Crystal	Space group	Case	Theory	Remark	Formation energy [eV]
cubic Fe15Si	Pm-3m	neutral silicon-on-iron antisite defect (site 1 of 4), 32-atom host supercell, Fe-rich regime	r2SCAN+rVV10	doubtful: it includes the strain energy of another functional's geometry	0.07